Calculated properties

optB88-vdW//rev-vdW-DF2 gives the surface reaction CH2CN* + O* ⟶ CHCN* + OH* on the Mo(110) slab (remark: the same calculation in rev-vdW-DF2 missed its lab check) an activation energy relative to the separately adsorbed reactants of 1.73 eV. r2SCAN+rVV10//rev-vdW-DF2 gives the reaction H2O* + Cl* → HCl* + OH* on Mo/Si-terminated tetragonal MoSi2(110) (remark: the same calculation in rev-vdW-DF2 missed its lab check) an activation energy relative to the separately adsorbed reactants of 0.93 eV. rev-vdW-DF2 gives the reaction Ru(acac)3* + H* → Ru(acac)2* + Hacac* on Ru(10-15) (Hacac: acetylacetone (enol), acac: acetylacetonate) (remark: this method missed its lab check; a lower path, on which other bonds change too, may exist; the barrier may be far too high, as the path may not begin at the reactant's lowest pose; only an estimate, as no saddle converged) an activation energy relative to the separately adsorbed reactants of 1.84 eV. r2SCAN+rVV10//rev-vdW-DF2 predicts that conversion of surface-bound cyclo[C(CHCH2)CHCHCHCH] to cyclo[C(CHCH)CHCHCHCH] by O adatoms, with OH* as co-product, on Rh(211) (remark: the same calculation in rev-vdW-DF2 missed its lab check; the slab's lower magnetic state isn't used) has an activation energy relative to the separately adsorbed reactants of 1.11 eV.